DFT results

F2 adsorbate on a hydroxylated monoclinic HfO2(-111) surface with terminal and bridging OH coverages of 2.3 and 2.3 per nm², respectively (coverage 0.76 per nm², intact) was studied in r2SCAN+rVV10 (remark: at best metastable, as a reacted form is lower in r2SCAN+rVV10), where its nearest nonbonded approach of adsorbate F to surface Hf equals 3.05 angstrom and its largest F-F bond length change, adsorbed minus free molecule equals 0.062 angstrom.